First-principles data

| Crystal | Case | Method | Remark | Result |
|---|---|---|---|---|
| amorphous Si3N4 with surface densities of 4.3 NH2 and 4.3 NH per nm² | reaction [C3H6Cl2Si]H* + RuO4 → [C3H6Cl2Si]ORuO2(OH)* at a full inhibitor layer of trichloro(propyl)silane (bound by Si(nPr)Cl3 + H* → SiC3H7Cl2* + HCl; 2.6 per nm²), 1.16 nm² periodic slab model | r²SCAN+rVV10 | one patch of a glass that a learned potential made; the slab has a lower form | H–O distance between the reacting atoms in the transition state 1.10 Å; C–O distance between the reacting atoms in the transition state 2.50 Å; C–H distance between the reacting atoms in the transition state 1.50 Å |
| amorphous SiO2 with 4.1 OH/nm² | reaction [C6H14Si]H* + RuO4 → [C6H14Si]ORuO2(OH)* at a full inhibitor layer of butyl(dimethylamino)dimethylsilane (bound by SiMe2(nBu)(NMe2) + H* → SiC6H15* + C2H7N; 2.1 per nm²), less one molecule per cell,, 1.45 nm² periodic slab model | r²SCAN+rVV10 | one patch of a glass that a learned potential made; the slab has a lower form | H–O distance between the reacting atoms in the transition state 1.18 Å; C–O distance between the reacting atoms in the transition state 2.50 Å; C–H distance between the reacting atoms in the transition state 1.38 Å |
| amorphous Al2O3 with 7.2 OH per nm² | reaction O-H* + AlMe2(OiPr) → O-AlMe2* + iPrOH (AlMe2(OiPr) = isopropoxodimethylaluminium) at a full inhibitor layer of aniline (bound by aniline + OH* → C6H6N* + H2O; 4.5 per nm²), 1.11 nm² cell | r²SCAN+rVV10 | one patch of a glass that a learned potential made; the slab has a lower form | shorter forming-or-breaking H-O distance at the TS 0.98 Å; reacting H-O distance at the transition state (longer of two) 2.53 Å; shortest reacting Al–O bond distance in the transition-state structure, of 3 1.75 Å; reacting aluminum–oxygen distance at the transition state, longest of 3 2.99 Å |
| amorphous HfO2 with 6.7 OH/nm² | reaction O-H* + Hf(MeCp)2Me(OMe) → O-Hf(MeCp)2Me* + MeOH (Hf(MeCp)2Me(OMe) = methoxo(methyl)bis(methylcyclopentadienyl)hafnium) at a full inhibitor layer of (dimethylamino)trimethylsilane (bound by SiMe3(NMe2) + H* → SiC3H9* + C2H7N; 2.5 per nm²), less one molecule per cell,, 1.19 nm² periodic slab model | r²SCAN+rVV10 | one patch of a glass that a learned potential made | shorter forming-or-breaking H-O distance at the TS 1.05 Å; reacting H-O distance at the transition state (longer of two) 1.42 Å; shorter forming-or-breaking Hf-O distance at the TS 2.28 Å; reacting Hf-O distance at the transition state (longer of two) 2.32 Å |